| crystal | symmetry | theory | ω_max(Γ) of the simulation cell [1/cm] |
|---|---|---|---|
| Ba2TeBr2 | R-3m | r²SCAN+D3(BJ) | 127.7 |
| PtCuAsS2 | Cmc21 | PET-MAD-S 1.6 (machine-learned potential) | 350.3 |